Calculated properties

[r2SCAN] Tl2Se2O5 (space group P1): per-atom electron population of the occupied O(2p) states = 4.8, O 2p-band center vs. VBM (occupied states) = -2.72 eV
[r2SCAN] Ba2Pd2Al (space group C2/c): per-atom electron population of the occupied Ba(5p) states = 6.0, occupied Ba 5p band center relative to the Fermi level = -14.01 eV, per-atom electron population of the occupied Pd(4d) states = 9.5, occupied Pd 4d band center relative to the Fermi level = -3.03 eV, per-atom electron population of the occupied Al(3p) states = 2.6, occupied Al 3p band center relative to the Fermi level = -2.04 eV
[r2SCAN] MgMnB4 (space group Pbam): per-atom electron population of the occupied Mn(3d) states = 5.7, occupied Mn 3d band center relative to the Fermi level = -3.25 eV, per-atom electron population of the occupied B(2p) states = 2.8, occupied B 2p band center relative to the Fermi level = -5.12 eV
[r2SCAN+rVV10] Ac2NBr3 (space group Ibam): per-atom electron population of the occupied Br(4p) states = 5.3, Br 4p-band center vs. VBM (occupied states) = -2.58 eV
[r2SCAN] LaYCo2Ge2C (space group Cm): per-atom electron population of the occupied La(5d) states = 2.3, per-atom electron population of the occupied La(4f) states = 0.2, occupied La 4f band center relative to the Fermi level = -2.13 eV, per-atom electron population of the occupied Y(4d) states = 2.0, per-atom electron population of the occupied Co(3d) states = 7.8, occupied Co 3d band center relative to the Fermi level = -2.43 eV
[r2SCAN] SrCa2Pd9 (space group R-3m): per-atom electron population of the occupied Pd(4d) states = 9.5, occupied Pd 4d band center relative to the Fermi level = -2.53 eV
[r2SCAN] Bi2WO6 (space group C2/m): per-atom electron population of the occupied Bi(6s) states = 1.8, Bi 6s-band center vs. VBM (occupied states) = -8.26 eV, per-atom electron population of the occupied Bi(6p) states = 1.2, Bi 6p-band center vs. VBM (occupied states) = -3.70 eV, per-atom electron population of the occupied W(5d) states = 3.1, W 5d-band center vs. VBM (occupied states) = -4.65 eV
[r2SCAN] Y3Pd2Ga9 (space group Immm): per-atom electron population of the occupied Ga(4p) states = 2.2, occupied Ga 4p band center relative to the Fermi level = -3.86 eV